Computed values

Formula; System; Method; Remark; log10 of the ratio of the uptake rate on H-terminated Si to that on SiO2 at 250 °C; log10 of the ratio of the uptake rate on H-terminated Si to that on SiO2 at 400 °C; log10 of the ratio of the uptake rate on H-terminated Si to that on SiO2 at 550 °C
H-terminated Si(100)-(2×1) (one H per dimer atom) vs. a-SiO2 (4.1 OH/nm²); "initial uptake of MoCl5 after the inhibitor butylphosphonic acid (100 Pa; a layer with a one-molecule gap in each cell wherever it stays), at 10 Pa precursor"; transition-state theory on rev-vdW-DF2//r²SCAN+rVV10 (no better than guessing on published processes); "this method missed its lab check on sticking probabilities; first steps on ideal surfaces, not a film's selectivity; one patch of a glass that a learned potential made; the slab has a lower form; this approach missed its lab check on selectivity"; -4.0; -3.7; -3.5